[r²SCAN+rVV10] glassy HfF4, reaction Hf* + 4 F* + 4 SiBr4(g) → Hf vacancy + HfBr4(g) + 4 SiFBr3(g) at a top Hf atom (originally bonded to 6 F), surface area of 1.39 nm² per cell (remark: this method missed its lab check on which materials etch; one site of one small amorphous model): overall reaction energy per atom removed = 1.56 eV
[rev-vdW-DF2//r²SCAN+rVV10] surface-fluorinated monoclinic HfO2(-111) (F coverage: 18.3 atoms/nm²), reaction Hf* + 4 F* + 3 CH3OH(g) → Hf vacancy + HfF(OCH3)3(g) + 3 HF(g) at a top Hf atom (originally bonded to already come out onto the surface, 6.3 Å from its site, and has 6 F), with surface reconstruction, 1.31 nm² surface cell (remark: r2SCAN+rVV10 missed its lab check on which materials etch; the surface has many rebuilt forms, and lower ones may exist; the surface is metastable, as it has a lower form): overall reaction energy per atom removed = 3.48 eV
[r²SCAN+rVV10] fluorinated wurtzite ZnO(10-10), with 11.9 F per nm², reaction Zn* + 2 F* + 2 Al(CH3)3(g) → Zn vacancy + Zn(CH3)2(g) + 2 AlF(CH3)2(g) at a top Zn atom (originally bonded to 4 F and 1 O), 1.34 nm² cell (remark: this method missed its lab check on which materials etch; the surface is metastable, as it has a lower form): overall reaction energy per atom removed = 0.22 eV
[r²SCAN+rVV10] ZrF4 (bulk) [C2/c], etch reaction ZrF4(s) + 4 HBr(g) → ZrBr4(g) + 4 HF(g): overall reaction energy per atom removed = 3.28 eV
[RPBE//r²SCAN+rVV10] chlorinated monoclinic HfO2(-111), with 9.2 Cl per nm², reaction Hf* + 4 Cl* + 2 pyridine(g) → Hf vacancy + HfCl4(py)2(g) (py = pyridine) at a top Hf atom (originally bonded to 4 O and 3 Cl), 1.31 nm² cell (remark: not checked against measurements; includes the strain of a crowded layer; may include a rearrangement of the surface): overall reaction energy per atom removed = -3.30 eV
[ωB97M-V//r²SCAN+rVV10] sixfold-coordinated site on GaF3(01-12), reaction Ga* + 3 F* + Hhfac(g) → Ga vacancy + GaF2(hfac)(g) + HF(g) at a top Ga atom (originally bonded to 6 F), surface area of 2.01 nm² per cell (remark: r2SCAN+rVV10 missed its lab check on which materials etch): overall reaction energy per atom removed = 3.55 eV
[ωB97M-V//r²SCAN+rVV10] (10-14)-oriented MnCl2 surface, reaction Mn* + 2 Cl* + PMe3(g) → Mn vacancy + MnCl2(PMe3)(g) at a top Mn atom (originally bonded to 5 Cl), surface area of 1.58 nm² per cell (remark: not checked against measurements): overall reaction energy per atom removed = 1.96 eV
[ωB97M-V//r²SCAN+rVV10] ScF3(100) at its fivefold site, reaction Sc* + 3 F* + 3 Al(CH3)3(g) → Sc vacancy + Sc(CH3)3(g) + 3 AlF(CH3)2(g) at a top Sc atom (originally bonded to 5 F), 1.62 nm² cell (remark: r2SCAN+rVV10 missed its lab check on which materials etch; the vacancy's form may be peculiar to r2SCAN+rVV10): overall reaction energy per atom removed = 7.03 eV
[HSE06-D3(BJ)//r²SCAN+rVV10] β-ZrF4(-111) slab, reaction Zr* + 4 F* + 2 Al(CH3)3(g) → Zr vacancy + ZrF2(CH3)2(g) + 2 AlF(CH3)2(g) at a top Zr atom (originally bonded to 6 F), surface area of 1.80 nm² per cell (remark: r2SCAN+rVV10 missed its lab check on which materials etch): overall reaction energy per atom removed = 2.96 eV
[r²SCAN+rVV10] alpha-AlF3 (01-12) slab with one surplus AlF3 formula unit on the surface, reaction Al* + 3 F* + 3 C2H6(g) → Al(C2H5)3(g) + 3 HF(g) at the added Al atom (originally bonded to 5 F), surface area of 1.92 nm² per cell (remark: this method missed its lab check on which materials etch): overall reaction energy per atom removed = 9.78 eV
[r²SCAN+rVV10] (001)-oriented SnF4 surface, reaction Sn* + 4 F* + CH4(g) → Sn vacancy + SnF3(CH3)(g) + HF(g) at a top Sn atom (originally bonded to 6 F), surface area of 1.65 nm² per cell (remark: this method missed its lab check on which materials etch): overall reaction energy per atom removed = 4.87 eV
[HSE06-D3(BJ)//r²SCAN+rVV10] In2O3 (bulk) [Ia-3], etch reaction 1/2 In2O3(s) + 3 Htfac(g) → In(tfac)3(g) + 1.5 H2O(g) (tfac = trifluoroacetylacetonate) (remark: only r2SCAN+rVV10 has a lab check's verdict): overall reaction energy per atom removed = 0.09 eV
[HSE06-D3(BJ)//r²SCAN+rVV10] CoCl2 (bulk) [R-3m], etch reaction CoCl2(s) + 2 pyridine(g) → CoCl2(py)2(g) (py = pyridine) (remark: only r2SCAN+rVV10 has a lab check's verdict): overall reaction energy per atom removed = -0.27 eV
[ωB97M-V//r²SCAN+rVV10] (01-12)-oriented InF3 surface, reaction In* + 3 F* + SiCl4(g) → In vacancy + InF2Cl(g) + SiFCl3(g) at a top In atom (originally bonded to 6 F), surface area of 1.17 nm² per cell (remark: r2SCAN+rVV10 missed its lab check on which materials etch): overall reaction energy per atom removed = 3.70 eV
[ωB97M-V//r²SCAN+rVV10] (010) surface of fluorinated β-Ga2O3, 11.6 F atoms/nm², reaction Ga* + 3 F* + 2 Sn(acac)2(g) → Ga vacancy + GaF(acac)2(g) + 2 SnF(acac)(g) at a top Ga atom (originally bonded to 3 F and 2 O), surface area of 1.37 nm² per cell (remark: r2SCAN+rVV10 missed its lab check on which materials etch; the surface is metastable, as it has a lower form): overall reaction energy per atom removed = 3.43 eV
[rev-vdW-DF2//r²SCAN+rVV10] fluorinated α-Al2O3(0001) with 10.2×10¹⁴ F/cm², reaction Al* + 3 F* + 3 SiI4(g) → Al vacancy + AlI3(g) + 3 SiFI3(g) at a top Al atom (originally bonded to 3 F and 3 O), with surface reconstruction, 1.37 nm² surface cell (remark: r2SCAN+rVV10 missed its lab check on which materials etch; the starting site has a lower form; the surface has many rebuilt forms, and lower ones may exist): overall reaction energy per atom removed = 3.53 eV
[ωB97M-V//r²SCAN+rVV10] glassy AlOF, reaction Al* + 3 F* + 3 H(Me2amd)(g) → Al vacancy + Al(Me2amd)3(g) + 3 HF(g) (Me2amd = N,N'-dimethylacetamidinate) at a top Al atom (originally bonded to 4 F and 2 O), with surface reconstruction, 1.39 nm² surface cell (remark: r2SCAN+rVV10 missed its lab check on which materials etch; one site of one small amorphous model): overall reaction energy per atom removed = 6.34 eV
[rev-vdW-DF2//r²SCAN+rVV10] NiCl2(10-14), reaction Ni* + 2 Cl* + en(g) → Ni vacancy + NiCl2(en)(g) (en = ethylenediamine) at a top Ni atom (originally bonded to 5 Cl), 1.44 nm² cell (remark: not checked against measurements): overall reaction energy per atom removed = 0.85 eV
[ωB97M-V//r²SCAN+rVV10] (010)-oriented YF3 surface, reaction Y* + 3 F* + 2 HNMe2(g) → Y vacancy + YF(NMe2)2(g) + 2 HF(g) at a top Y atom (originally bonded to 8 F), surface area of 1.66 nm² per cell (remark: r2SCAN+rVV10 missed its lab check on which materials etch): overall reaction energy per atom removed = 9.56 eV
[r²SCAN+rVV10] bulk CuI [F-43m], etch reaction CuI(s) + TMEDA(g) → CuI(TMEDA)(g) (TMEDA = tetramethylethylenediamine): overall reaction energy per atom removed = 0.38 eV
[RPBE//r²SCAN+rVV10] (0001)-oriented LaF3 surface, reaction La* + 3 F* + 3 SiI4(g) → La vacancy + LaI3(g) + 3 SiFI3(g) at a top La atom (originally bonded to 9 F), surface area of 1.33 nm² per cell (remark: r2SCAN+rVV10 missed its lab check on which materials etch): overall reaction energy per atom removed = 2.08 eV
[r²SCAN+rVV10] (10-14)-oriented MgCl2 surface, reaction Mg* + 2 Cl* + CH3CN(g) → Mg vacancy + MgCl2(CH3CN)(g) at a top Mg atom (originally bonded to 5 Cl), surface area of 1.56 nm² per cell (remark: not checked against measurements): overall reaction energy per atom removed = 2.24 eV
[rev-vdW-DF2//r²SCAN+rVV10] (001)-oriented CuCl2 surface, reaction Cu* + 2 Cl* + 2 HCOOH(g) → Cu vacancy + Cu(HCOO)2(g) + 2 HCl(g) at a top Cu atom (originally bonded to 4 Cl), surface area of 1.67 nm² per cell (remark: r2SCAN+rVV10 missed its lab check on which materials etch; a lower magnetic state may exist; its electronic state is in doubt): overall reaction energy per atom removed = 3.21 eV
[ωB97M-V//r²SCAN+rVV10] (111)-oriented SrF2 surface, reaction Sr* + 2 F* + C2H6(g) → Sr vacancy + SrF(C2H5)(g) + HF(g) at a top Sr atom (originally bonded to 7 F), surface area of 1.29 nm² per cell (remark: r2SCAN+rVV10 missed its lab check on which materials etch): overall reaction energy per atom removed = 9.75 eV